LDA run on PdNi in R3̄m, no. 166, Al replacing Ni, Al doping level: 12.5% finished: unit cell dimension a = 2.639 Å, c lattice constant = 12.41 Å, average bond length at the dopant site (12 nearest neighbors) = 2.605 Å, lattice volume change on a per-atom basis = 0.985 %
SCAN run on Mn₃Ge in Pm3̄m, no. 221, Si replacing Ge, Si doping level: 25% finished: electronic density of states near the Fermi level (within about 0.4 eV) = 0.796 states/eV per atom, spin polarization around the Fermi energy = -38.14 %, total spin moment per cell = 27.65 μ_B, highest spin moment of any atom = 2.278 μ_B
WC run on Be₅O₄S in R3m, no. 160, neutral missing O atom (site 3 of 4), 40-atom supercell, referenced to the pure elements (remark: doubtful: it includes the strain energy of another functional's geometry) finished: E_form = 7.3 eV
PBE run on NbWS₄ in P6̄m2, no. 187, neutral W antisite on the Nb site, 24-atom supercell finished: electronic density of states near the Fermi level (within about 0.4 eV) = 0.284 states/eV per atom